Computed values

| formula | space group | functional | remark | result | experiment |
|---|---|---|---|---|---|
| TaMoPt<sub>2</sub> | P4/mmm | r2SCAN | - | ε′(633 nm) 3.5; imaginary relative permittivity (2nk) at 633 nm 34 | - |
| ScMgAu2 | Fm-3m | r2SCAN | - | lightness (L*) 77; CIELAB a* 6; colour coordinate b* 12; C* value in CIELAB color space 13 | - |
| Ba<sub>3</sub>CoSn<sub>2</sub>O<sub>9</sub> | P-3m1 | r2SCAN+U | - | modulus of elasticity in shear 87.0 GPa; E 220 GPa; transverse contraction ratio 0.26; crystallographic density D<sub>x</sub> 6.95 g/cm3; bulk modulus under hydrostatic loading 154 GPa; elastic anisotropy index Aᵁ 0.22 | - |
| PbTcO<sub>4</sub>Cl | Pmn2<sub>1</sub> | r2SCAN | - | closest Tc–O contact distance 1.69 Å; closest Pb–O contact distance 2.49 Å; closest Pb–Cl contact distance 2.83 Å | - |
| C10H12N6O4S2 | P-1 | r2SCAN with spin–orbit coupling | - | hole-band spin splitting 0.00 meV; coefficient α of the SOC-induced valence-band spin splitting 0.00 eV Å; spin splitting Δ<sub>CB</sub> 0.00 meV; spin-splitting strength α in the conduction band 0.00 eV Å | - |
| Ir<sub>3</sub>Au<sub>2</sub>In<sub>8</sub> | Cmmm | r2SCAN | - | ω<sub>p</sub> 4.74 eV; Fermi-surface rms average of v<sub>F</sub> 7.84 ×10⁵ m/s; electrical resistivity times electron MFP 18.2 ×10⁻¹⁶ Ω m²; lowest plasma frequency ω<sub>p</sub> 4.51 eV; ħω_p (max) 5.03 eV; electrical resistivity times electron mean free path (ρ·λ) for transport along the best axis 16.0 ×10⁻¹⁶ Ω m² | - |
| CuScS2 | P3m1 | r2SCAN | - | bulk elastic modulus 91 GPa | - |
| Ca2Pd2Bi3 | C2/m | r2SCAN+rVV10 | - | DOS at E<sub>F</sub> with SOC 0.44 per eV per atom | - |
| RbHCl | P2<sub>1</sub>/c | r2SCAN+rVV10 | - | enthalpy of formation -1.47 eV atom⁻¹ | - |
| KGdZnSe<sub>3</sub> | Cmcm | r2SCAN+rVV10 | - | effective electron mass in the a direction 3.0 m_0; c-axis electron effective mass 4.7 m_0; electron effective mass along the b axis 9.3 m_0 | - |
| BaFe<sub>2</sub>O<sub>4</sub> (barium monoferrite) | P6<sub>3</sub>22 | r2SCAN+U | - | conduction-band effective mass parallel to the ab plane 24 m_0; c-axis electron effective mass 6.0 m_0 | - |
| ScInF6 | R-3 | r2SCAN | - | conduction-band effective mass parallel to the ab plane 0.74 m_0; c-axis electron effective mass 0.70 m_0 | - |
| Cu3Se2S | Cmcm | r2SCAN | - | elastic tensor component C<sub>44</sub> 20.6 GPa; elastic tensor component C<sub>55</sub> 14.9 GPa; elastic tensor component C<sub>66</sub> 20.8 GPa | - |
| Ce<sub>2</sub>SiO<sub>4</sub>Te | Pbcm | r2SCAN+U | - | effective DOS N<sub>v</sub> (T = 300 K) 1.8e+20 cm⁻³; splitting between the top valence band and the next same-spin band 0.00 eV; ΔE to VB top of opposite spin 0.03 eV | - |
| LiCaHg | Cmcm | r2SCAN | - | Ca quadrupolar coupling constant C<sub>Q</sub> (absolute value) 0.888 MHz; highest-frequency Ca NQR line 0.189 MHz | - |
| Ca<sub>6</sub>PuO<sub>8</sub> | Fm-3m | r2SCAN+U | - | net magnetization 0.27 μB/atom | - |
| LiSmO<sub>2</sub> | P2<sub>1</sub>/c | r2SCAN | - | modulus of elasticity in shear 67.9 GPa; E 172 GPa; transverse contraction ratio 0.26; crystallographic density D<sub>x</sub> 6.66 g/cm3; bulk modulus under hydrostatic loading 115 GPa; elastic anisotropy index Aᵁ 0.78 | density 6.64 g/cm³ (δ, powder, from unit cell) |
| NaMgNpCl<sub>6</sub> | P-31c | r2SCAN+rVV10 | - | E<sub>hull</sub> 65 meV/atom; cohesive energy per atom 4.03 eV atom⁻¹; crystallographic density D<sub>x</sub> 3.53 g/cm3; heat of formation with spin-orbit effects included -2.252 eV atom⁻¹ | - |
| mooihoekite (Cu<sub>9</sub>Fe<sub>9</sub>S<sub>16</sub>) | - | r2SCAN | - | closest Cu–S contact distance 2.25 Å; closest Fe–S contact distance 2.26 Å | - |
| Dy<sub>4</sub>GaSbS<sub>9</sub> | Aea2 | r2SCAN | - | conduction-band effective mass 2.90 m_0 | - |
| Ga<sub>4</sub>Cr<sub>2</sub>O<sub>9</sub> | P-3c1 | r2SCAN+U shifted to the HSE06 gap | - | ordinary index n<sub>o</sub> at 589 nm (E ⊥ c) 2.05; c-axis refractive index at 589 nm 2.04 | - |
| AgBiO<sub>2</sub> | C2/m | r2SCAN | - | elastic tensor component C<sub>46</sub> 5.4 GPa | - |
| BaTiSe<sub>3</sub> (barium titanium selenide) | C222<sub>1</sub> | r2SCAN+rVV10 | elastically unstable | crystallographic density D<sub>x</sub> 5.43 g/cm3 | - |
| NaFeO<sub>2</sub> (sodium ferrite) | P4<sub>1</sub>2<sub>1</sub>2 | r2SCAN+U | - | oxygen electric field gradient (V<sub>zz</sub>) 3.90 ×10²¹ V/m²; EFG asymmetry (O) 0.37; O quadrupolar coupling constant C<sub>Q</sub> (absolute value) 2.42 MHz; highest-frequency O NQR line 0.706 MHz | - |